Calculated properties

HfO2(-111) (monoclinic, hydroxylated, terminal OH 2.3/nm², bridging OH 2.3/nm²), full inhibitor layer of butanethiol (bound by BuSH + OH* → C4H9S* + H2O), 1.31 nm² cell, 3.8 molecules per nm² by rev-vdW-DF2//r2SCAN+rVV10 (remark: r2SCAN+rVV10 missed its lab check on layers' densities and losses; the full layer is unfavourable at 200 °C and 100 Pa) → mean reaction energy per molecule -0.13 eV